Calculated properties

trigonal CV$_2$ (space group P$\bar{3}$m1), Ge-on-C substitution (Ge$_{\mathrm{C}}$), substitution level 1/9 | r2SCAN+rVV10 | mean density of states in a window of roughly ±0.4 eV centred on E$_F$ 0.607 states/eV per atom
FeGaGe (space group Fddd) | GGA-PBEsol | mean density of states in a window of roughly ±0.4 eV centred on E$_F$ 0.500 states/eV per atom | DOS spin polarization near E$_F$ -21.93 % | maximum spin magnetic moment on a single atom 1.196 Bohr magnetons
orthorhombic Ti$_3$Ru$_2$NiGa$_2$Al (space group Amm2) | rSCAN | mean density of states in a window of roughly ±0.4 eV centred on E$_F$ 0.615 states/eV per atom
fcc silver, substitutional W (WAg), substitution level 1/27 | r2SCAN-L (remark: doubtful) | mean density of states in a window of roughly ±0.4 eV centred on E$_F$ 0.455 states/eV per atom
tetragonal MoRh$_4$Pt$_4$ (space group I4/mmm), neutral Rh antisite on the Pt site (RhPt), periodic cell with 27 atoms | r²SCAN | mean density of states in a window of roughly ±0.4 eV centred on E$_F$ 0.928 states/eV per atom
α-SnO (space group P4/nmm) | AM05 | mean density of states in a window of roughly ±0.4 eV centred on E$_F$ 0.058 states/eV per atom
triclinic Sn$_5$TeSe$_5$ (space group P$\bar{1}$), neutral Se antisite on the Sn site (SeSn) (site 1 of 3), periodic cell with 33 atoms | GGA-PBEsol | mean density of states in a window of roughly ±0.4 eV centred on E$_F$ 0.405 states/eV per atom
tetragonal Ca$_2$MgAg$_4$Al$_3$ (space group P$\bar{4}$m2), Mn-on-Mg substitution (MnMg), substitution level 1/4 | AM05 | mean density of states in a window of roughly ±0.4 eV centred on E$_F$ 0.520 states/eV per atom | DOS spin polarization near E$_F$ -4.23 % | total spin magnetic moment of the cell 3.929 Bohr magnetons | maximum spin magnetic moment on a single atom 4.056 Bohr magnetons
cubic rhodium (Rh) (space group Fm$\bar{3}$m), substitutional Ni (NiRh), substitution level 1/27 | HSE | mean density of states in a window of roughly ±0.4 eV centred on E$_F$ 0.999 states/eV per atom
cubic Sc$_7$In (space group Fm$\bar{3}$m) | HSE (remark: doubtful: the average over energy may be far from the value at the Fermi level itself, and can even change the other way) | mean density of states in a window of roughly ±0.4 eV centred on E$_F$ 0.953 states/eV per atom
IrPt2Al3 (space group Fmmm), Ge substituting for Al (next to 4 Al, 2 Ir and 6 Pt), 1 in 12 | rev-vdW-DF2 | mean density of states in a window of roughly ±0.4 eV centred on E$_F$ 0.249 states/eV per atom
hP12-tungsten diboride | SOGGA | mean density of states in a window of roughly ±0.4 eV centred on E$_F$ 0.262 states/eV per atom
tetragonal UAsSb (space group P4/nmm), Y-on-U substitution (YU), substitution level 1/8 | LDA | mean density of states in a window of roughly ±0.4 eV centred on E$_F$ 1.812 states/eV per atom | DOS spin polarization near E$_F$ 10.55 % | total spin magnetic moment of the cell 1.863 Bohr magnetons | maximum spin magnetic moment on a single atom 1.564 Bohr magnetons
rhombohedral MnFe$_4$Co$_3$ (space group R$\bar{3}$m), neutral Fe antisite on the Mn site (FeMn), periodic cell with 32 atoms | r²SCAN | mean density of states in a window of roughly ±0.4 eV centred on E$_F$ 0.418 states/eV per atom | DOS spin polarization near E$_F$ -27.01 % | total spin magnetic moment of the cell 76.63 Bohr magnetons | maximum spin magnetic moment on a single atom 3.263 Bohr magnetons
tetragonal NiAuIn$_4$ (space group P4/mmm), neutral Au monovacancy (VAu), periodic cell with 24 atoms | LDA | mean density of states in a window of roughly ±0.4 eV centred on E$_F$ 0.444 states/eV per atom
rhombohedral CaMnIn$_4$Se$_8$ (space group R3m) | HSE | mean density of states in a window of roughly ±0.4 eV centred on E$_F$ 0.097 states/eV per atom | DOS spin polarization near E$_F$ 92.59 % | maximum spin magnetic moment on a single atom 4.581 Bohr magnetons